Calculated properties

formula & case & functional & remark & d_min(Si–N) [angstrom] & longest Si–N bond length [angstrom] & silicon–nitrogen bond distance to the adsorbate [angstrom] \\
\hline
β-Si3N4 (10-10) surface without adsorbates & surface Si atom (bonded to 3 N, and to N of the adsorbate; 0.3 Å above the adsorbate-free surface's top heavy atom) beside intact adsorbed HNMe2, surface coverage 0.76 nm⁻² & r2SCAN+rVV10 & a bond of the surface opens & 1.67 & 1.69 & 1.88 \\